DFT results

According to r²SCAN, the (100) face of tetragonal LiNaTe (P4/nmm) (slab thickness = 11.2 Å) has a specific surface energy of 0.43 J/m2. According to HSEsol, the (100) surface of Sb5Se5S2 (C2/m) (19.7 Å film) (remark: doubtful: it includes the strain energy of another functional's geometry) has a specific surface energy of 0.30 J/m2. According to PET-OMat-S (machine-learned potential), the (100) face of orthorhombic Ca2Ir2Ni (Immm) (slab thickness = 4.3 Å) has a specific surface energy of 1.15 J/m2. According to GGA-PBEsol, the (11-20) face of hexagonal hafnium(III) nitride (HfN) (P63/mmc) (slab thickness = 4.7 Å) has a specific surface energy of 2.80 J/m2.